First-principles data

* gas-phase reaction Ru(C2H5)Cp(CO)2 + C6H5OH → Ru(OC6H5)Cp(CO)2 + C2H6, second reactant: a molecular model of a phenolic hydroxyl; surface modeled: an oxidised carbon mask, or a resist: r2SCAN-D4//ωB97X-D3(BJ) (remark: not checked against measurements) enthalpy of reaction at 298 K -14.3 kJ/mol
* strontium-doped Hf₀.₅Zr₀.₅O₂ in the polar Pca2_1 phase, Sr on 3.12% of cation sites with compensating V_O on 1.56% of O sites, -2% biaxially strained (001) film, disorder represented by a single Zr₁₆Hf₁₅SrO₆₃ SQS, concerted polarization flip, polar and spacer layers exchanging roles: r2SCAN (remark: the same calculation in r2SCAN+rVV10 missed its lab check; real films switch at far lower fields) Ec,int from the path's maximum slope, forward direction 11.9 MV/cm, theoretical intrinsic coercivity from the steepest slope of the polarization-reversal path, backward 10.5 MV/cm
* oxygen vacancy (V_O) in the vicinity of the Al₂SiO₅/GaN(0001) interface, depth 2.5 Å in a-Al₂SiO₅ from interface 2 (N-face GaN (0001̄) against Al₂SiO₅), site coordinated by 1 Al and 1 Si: HSE06 (remark: one site in one model; a metastable level; not converged with the cell's size; this method missed its lab check) E(+1/0) − EV, with EV of GaN 2.05 eV, conduction band minimum of GaN minus the (+1/0) charge transition level 1.16 eV, +1/0 trap level above the valence band edge of amorphous Al₂SiO₅ 2.96 eV, E_CBM(a-Al₂SiO₅) − ε(+1/0) 2.75 eV
* monoclinic zirconia, zirconium-site gallium next to zirconium-site niobium, charge -1, spin 1/2, about C1 symmetry, nucleus: Nb with 7 O at 1.99 to 2.28 Å, part of the defect and with the most spin: r2SCAN on HSE06 geometries spin-up minus spin-down electron count in the atom's Voronoi cell 0.730 electrons
* iridium [Fm3̄m], cobalt impurity atom on the (111) facet, unreconstructed vicinal (332), close-packed B-type steps (triangular microfacet), terrace width 12.5 Å, one Co per 8.1 Å of step length, Co adatom at an hcp terrace site: RPBE on rescaled PBEsol geometries μ(Co) 1.9 Bohr magnetons
* molybdenum phosphide [P6̄m2], phosphorus-site indium: RPBE on r2SCAN geometries (remark: not checked against measurements) solution energy of In relative to bulk In and bulk P 3.54 eV
* wurtzite aluminum nitride, nitrogen-site carbon next to nitrogen-site carbon, charge +1, spin 1/2, about Cs symmetry, nucleus: N with 4 Al at 1.88 to 1.90 Å, 3.23 Å from the atom with the most spin, mean of 2 alike: DD-PBE0 on HSE06 geometries (remark: this charge is never the stable one) a_iso(¹⁴N) 3.90 MHz, ¹⁴N anisotropic hyperfine constant b (A∥ = a + 2b) 1.15 MHz, quadrupolar coupling constant CQ for nitrogen-14 -0.33 MHz, spin-up minus spin-down electron count in the atom's Voronoi cell 0.021 electrons
* Ge(100)-(2×1), with one Br on each dimer atom, etch step F(g) → F (on its neighbour Ge), with none of the surface's bonds parted (the first reaction of F• near the Ge-Ge back bond of (*Ge)2GeBr2; once the site has reacted with 1 Br2), 1.28 nm² cell: RPBE//r2SCAN+rVV10 (remark: r2SCAN+rVV10 missed its lab check on barriers; a barrierless path may exist; another bond may react more easily; includes the strain of a crowded layer; its electronic state is in doubt; one ligand starts as a bridge to another atom; semilocal DFT tends to lower or remove radicals' barriers; the etchant has already bound at the start; the saddle covers only part of the step; the saddle may be that of another motion) transition-state energy relative to the final state, ETS − EFS 0.12 eV
* the gas-phase dissociative ionization e⁻ + ScCl2(NHtBu) → ScCl(NHtBu)⁺ + Cl + 2 e⁻: CCSD(T)//ωB97X-D3(BJ) (remark: not checked against measurements) thermochemical threshold Eth(0 K) 11.15 eV
* clean Co(0001) single-crystal surface, ordered monolayer of the alkyne C12H5F17 (R-C≡CH → RCC* + ½ H2, R = 1H,1H,2H,2H-perfluorodecyl), grafting density 3.81 molecules/nm², 2 per simulation cell: optB88-vdW on rev-vdW-DF2 geometries (remark: this kind of calculation missed its lab check; such changes were mostly too negative; noisy by about 0.05 eV) work function change upon coating 0.82 eV
* cubic Y2O3 [Ia-3], Hf on Y's site next to Hf on Y's site, charge -1, spin 1/2, on the Y site with 6 O at a mean 2.28 Å and the Y site with 6 O at a mean 2.28 Å, about C1 symmetry, nucleus: Y with 6 O at 2.25 to 2.36 Å, 3.77 Å from the atom with the most spin: HSE06 (remark: hardly checked against measurements for such a metal; the orbital term is left out, and may be large; the isotropic part lacks core polarization) ⁸⁹Y hyperfine A-tensor eigenvalue of smallest magnitude -24.2 MHz, ⁸⁹Y hyperfine A-tensor eigenvalue of second-largest magnitude -25.2 MHz, yttrium-89 principal hyperfine coupling of greatest magnitude -35.2 MHz
* aqueous-phase hydrolysis of the Si-O linkage by water in the Si(GeH₃)₃-OH cluster representing SiGe, in neat water with 3 additional explicit waters, associative route: PBE0-D3(BJ)/SMD//B3LYP-D4 (remark: this method missed its lab check; the change with temperature is unreliable) log10 of the Eyring rate constant per bond (s⁻¹) in pure water at 80 °C -0.2, log10 of the Eyring rate constant per bond (s⁻¹) in pure water at 160 °C 0.6